Calculated properties

orthorhombic CsFeGaF₆ (space group Imma); r2SCAN+U; formation energy per atom: -2.90 eV atom⁻¹
AgCoSe2 (space group R-3m); r2SCAN; formation energy per atom: -0.24 eV atom⁻¹
rhombohedral Ti₂SnP (space group R3m); r2SCAN; formation energy per atom: -0.81 eV atom⁻¹
monoclinic Hf₃Ag₂In₂ (space group C2/m); r2SCAN; formation energy per atom: -0.10 eV atom⁻¹
monoclinic CdMn₂SnCl₈ (space group P2/m); r2SCAN+U+rVV10; formation energy per atom: -1.40 eV atom⁻¹
FrAg2CuSe2 (space group C2/m); r2SCAN+rVV10; formation energy per atom: -0.46 eV atom⁻¹
tetragonal Fr₃CoBr₅ (space group I4/mcm); r2SCAN+U+rVV10; formation energy per atom: -1.59 eV atom⁻¹
monoclinic Pd₄Pt₃In (space group C2/m); r2SCAN; formation energy per atom: -0.24 eV atom⁻¹